{"formula": "trigonal ordered Cd0.5Zn0.5S", "sg": "P3m1, trigonal", "case": "neutral V_{Cd} center, 36-atom cell, from the pure elements", "xc": "PET-OMat-S (machine-learned potential)", "energy of formation [eV]": 3.50}
{"formula": "B2 BeNi", "xc": "vdW-DF-cx", "computed electronic band gap [eV]": 0.00}
{"formula": "C15 MgZn2", "sg": "Fd-3m, cubic", "xc": "r2SCAN", "a-axis lattice constant [Å]": 7.276}
{"formula": "(100) tetragonal C1 N1 Ti4 surface", "sg": "I-4m2, tetragonal", "case": "6.2 Å film", "xc": "LDA", "D(E) averaged from about 0.2 eV below to about 0.2 eV above EF [states/eV per atom]": 0.761}